{"formula": "monoclinic hafnium oxide", "sg": "No. 14", "case": "Ta–N defect pair (Ta_Hf–Nᵢ)", "xc": "hybrid DFT (HSE06)", "remark": "Ta_Hf–N_i can rearrange into a lower defect", "metastable (+2/+1) level relative to the valence band maximum [eV]": 2.25, "metastable (+2/+1) level's depth below the conduction band minimum [eV]": 3.43, "metastable (+1/0) level relative to the valence band maximum [eV]": 2.11, "metastable donor ionization energy (+1/0) [eV]": 3.58, "metastable acceptor ionization energy (0/-1) [eV]": 4.18, "metastable (0/-1) level's depth below the conduction band minimum [eV]": 1.51}
{"formula": "hexagonal La2O3", "sg": "P-3m1", "case": "N on O's site next to Y on La's site", "xc": "hybrid DFT (HSE06)", "remark": "the host may rearrange around N_O–Y_La(+2)", "metastable (+2/+1) level relative to the valence band maximum [eV]": 2.14, "metastable (+2/+1) level's depth below the conduction band minimum [eV]": 3.16}
{"formula": "anatase titanium dioxide", "sg": "No. 141", "case": "N–Y defect pair (N_O–Y_Ti)", "xc": "DFT (r2SCAN)", "metastable (+3/+2) level relative to the valence band maximum [eV]": 1.49, "metastable (+2/+1) level relative to the valence band maximum [eV]": 0.97, "metastable (+1/0) level relative to the valence band maximum [eV]": 1.93, "metastable acceptor ionization energy (0/-1) [eV]": 1.56, "metastable (-1/-2) level relative to the valence band maximum [eV]": 1.42}
{"formula": "4H-SiC", "sg": "P63mc", "case": "interstitial C next to interstitial F", "xc": "DFT (r2SCAN)", "remark": "the host may rearrange around C_i–F_i(+3)", "metastable (+3/+2) level relative to the valence band maximum [eV]": 0.64}
{"formula": "rutile SnO2", "sg": "P42/mnm", "case": "vacancy of O next to a vacancy of Sn", "xc": "hybrid DFT (HSE06)", "remark": "v_O–v_Sn can rearrange into a lower defect", "metastable acceptor ionization energy (0/-1) [eV]": 1.46, "metastable (0/-1) level's depth below the conduction band minimum [eV]": 1.38}
{"formula": "α-quartz silica", "sg": "No. 154", "case": "S–vacancy defect pair (S_O–V_Si)", "xc": "DFT (r2SCAN)", "metastable (+2/+1) level relative to the valence band maximum [eV]": 3.95, "metastable (+1/0) level relative to the valence band maximum [eV]": 1.92, "metastable acceptor ionization energy (0/-1) [eV]": 4.55, "metastable (-1/-2) level relative to the valence band maximum [eV]": 4.44, "metastable (-2/-3) level relative to the valence band maximum [eV]": 6.23}
{"formula": "IGZO", "sg": "No. 10", "case": "Al–vacancy defect pair (Al_Ga–V_In), ordered alloy phase", "xc": "hybrid DFT (HSE06)", "remark": "the host may rearrange around Al_Ga–v_In(0); Al_Ga–v_In can rearrange into a lower defect", "metastable acceptor ionization energy (0/-1) [eV]": 1.53, "metastable (0/-1) level's depth below the conduction band minimum [eV]": 1.45}
{"formula": "α-Al2O3", "sg": "R-3c", "case": "C on Al's site next to Cl on O's site", "xc": "hybrid DFT (HSE06)", "remark": "C_Al–Cl_O can rearrange into a lower defect", "metastable acceptor ionization energy (0/-1) [eV]": 5.50, "metastable (0/-1) level's depth below the conduction band minimum [eV]": 2.61}
{"formula": "monoclinic gallium oxide", "case": "F–Ge defect pair (F_O–Ge_Ga)", "xc": "DFT (r2SCAN)", "metastable (+2/+1) level relative to the valence band maximum [eV]": 2.94, "metastable (+1/0) level relative to the valence band maximum [eV]": 2.58}
{"formula": "ZrSiO4", "sg": "I41/amd", "case": "F on O's site", "xc": "PBE0", "remark": "the host may rearrange around F_O(-1)", "metastable acceptor ionization energy (0/-1) [eV]": 5.45}
{"formula": "HfZrO4", "sg": "Pc", "case": "Al on Hf's site next to Y on Zr's site, an ordered alloy", "xc": "hybrid DFT (HSE06)", "remark": "the host may rearrange around Al_Hf–Y_Zr(0)", "metastable acceptor ionization energy (0/-1) [eV]": 1.72, "metastable (0/-1) level's depth below the conduction band minimum [eV]": 3.86}
{"formula": "c-indium oxide", "case": "C–Sn defect pair (C_O–Sn_In)", "xc": "DFT (r2SCAN)", "remark": "C_O–Sn_In(+5) may not be converged", "metastable (+6/+5) level relative to the valence band maximum [eV]": -0.41, "metastable (+5/+4) level relative to the valence band maximum [eV]": 1.55}
{"formula": "wurtzite BeO", "sg": "P63mc", "case": "B on Be's site next to Li on Be's site", "xc": "hybrid DFT (HSE06)", "remark": "B_Be–Li_Be(-6) can rearrange into a lower defect; some electrons of B_Be–Li_Be(-6) may be the host's own; B_Be–Li_Be(-6) may not be converged", "metastable (-5/-6) level relative to the valence band maximum [eV]": 9.22, "metastable (-5/-6) level's depth below the conduction band minimum [eV]": 0.36}
{"formula": "cubic yttrium oxide", "sg": "No. 206", "case": "vacancy on the Y sublattice (V_Y)", "xc": "DFT (r2SCAN)", "metastable acceptor ionization energy (0/-1) [eV]": 1.22, "metastable (-1/-2) level relative to the valence band maximum [eV]": 0.85, "metastable (-2/-3) level relative to the valence band maximum [eV]": 0.88}
{"formula": "zinc-blende gallium phosphide", "sg": "No. 216", "case": "O–O defect pair (O_P–O_P)", "xc": "hybrid DFT (HSE06)", "metastable (+2/+1) level relative to the valence band maximum [eV]": 0.89, "metastable (+2/+1) level's depth below the conduction band minimum [eV]": 1.35, "metastable (-1/-2) level relative to the valence band maximum [eV]": 1.99, "metastable (-1/-2) level's depth below the conduction band minimum [eV]": 0.24}
{"formula": "zinc-blende boron nitride", "case": "C–H defect pair (C_B–Hᵢ)", "xc": "hybrid DFT (HSE06)", "metastable (-1/-2) level relative to the valence band maximum [eV]": 4.71, "metastable (-1/-2) level's depth below the conduction band minimum [eV]": 1.08}
{"formula": "zinc-blende GaAs", "sg": "F-43m", "case": "Be on Ga's site next to O on As's site", "xc": "hybrid DFT (HSE06)", "remark": "the host may rearrange around Be_Ga–O_As(-2)", "metastable (-1/-2) level relative to the valence band maximum [eV]": 1.00, "metastable (-1/-2) level's depth below the conduction band minimum [eV]": 0.35}
{"formula": "wurtzite aluminum nitride", "case": "Ca–H defect pair (Ca_Al–Hᵢ)", "xc": "hybrid DFT (HSE06)", "metastable acceptor ionization energy (0/-1) [eV]": 5.51, "metastable (0/-1) level's depth below the conduction band minimum [eV]": 0.09, "metastable (-1/-2) level relative to the valence band maximum [eV]": 2.84, "metastable (-1/-2) level's depth below the conduction band minimum [eV]": 2.76}
{"formula": "C", "sg": "Fd-3m", "case": "Mg on C's site next to interstitial C", "xc": "hybrid DFT (HSE06)", "remark": "Mg_C–C_i(0) has rearranged away from the named sites", "metastable acceptor ionization energy (0/-1) [eV]": 2.81, "metastable (0/-1) level's depth below the conduction band minimum [eV]": 2.50}
{"formula": "zircon-type hafnium silicate", "case": "B–P defect pair (B_Si–P_Si)", "xc": "hybrid DFT (HSE06)", "metastable acceptor ionization energy (0/-1) [eV]": 6.91, "metastable (0/-1) level's depth below the conduction band minimum [eV]": 0.33, "metastable (-1/-2) level relative to the valence band maximum [eV]": 5.03, "metastable (-1/-2) level's depth below the conduction band minimum [eV]": 2.21}
{"formula": "monoclinic ZrO2", "sg": "P21/c", "case": "Sr on Zr's site next to Ta on Zr's site", "xc": "DFT (r2SCAN)", "metastable acceptor ionization energy (0/-1) [eV]": 0.30}
{"formula": "quartz-type germanium dioxide", "case": "F–Hf defect pair (F_O–Hf_Ge)", "xc": "DFT (r2SCAN)", "remark": "F_O–Hf_Ge(-1) has rearranged away from the named sites", "metastable acceptor ionization energy (0/-1) [eV]": 2.84}
{"formula": "hexagonal gallium nitride", "case": "Mg–vacancy defect pair (Mg_Ga–V_N)", "xc": "DFT (r2SCAN)", "metastable (+2/+1) level relative to the valence band maximum [eV]": 0.20, "metastable (+1/0) level relative to the valence band maximum [eV]": 0.23}
{"formula": "sinoite (disilicon dinitride oxide)", "case": "B–F defect pair (B_Si–F_O)", "xc": "hybrid DFT (HSE06)", "remark": "B_Si–F_O(-2) is lower with its parts further apart; the host may rearrange around B_Si–F_O(-2)", "metastable (-1/-2) level relative to the valence band maximum [eV]": 5.65, "metastable (-1/-2) level's depth below the conduction band minimum [eV]": 0.96}
{"formula": "B3 aluminum arsenide", "case": "O–O defect pair (O_As–O_As)", "xc": "hybrid DFT (HSE06)", "remark": "the host may rearrange around O_As–O_As(0)", "metastable (+1/0) level relative to the valence band maximum [eV]": 0.49, "metastable donor ionization energy (+1/0) [eV]": 1.60}
{"formula": "α-tin monoxide", "case": "In–vacancy defect pair (In_Sn–V_O)", "xc": "hybrid DFT (HSE06)", "metastable (+1/0) level relative to the valence band maximum [eV]": 0.57, "metastable donor ionization energy (+1/0) [eV]": 0.04, "metastable acceptor ionization energy (0/-1) [eV]": 0.48, "metastable (0/-1) level's depth below the conduction band minimum [eV]": 0.13}
{"formula": "beta-silicon nitride", "sg": "No. 176", "case": "P–vacancy defect pair (P_Si–V_N)", "xc": "hybrid DFT (HSE06)", "remark": "P_Si–v_N can rearrange into a lower defect", "metastable (-1/-2) level relative to the valence band maximum [eV]": 4.26, "metastable (-1/-2) level's depth below the conduction band minimum [eV]": 1.52, "metastable (-2/-3) level relative to the valence band maximum [eV]": 4.14, "metastable (-2/-3) level's depth below the conduction band minimum [eV]": 1.64}